First-principles data

Task: estimate the DFT-r2SCAN result for a •As≡Ga2Al dangling bond with an added Cl, near the Al2O3/GaAs(001) interface with As termination (in GaAs, 1.0 Å from the lower As-terminated GaAs(001)/Al2O3 interface (no. 2)) (remark: one site in one model; shallow levels aren't counted; a lower structure may be missing; the passivant also bonds to other atoms).
Answer: stable charge across the gap of GaAs 0.00 e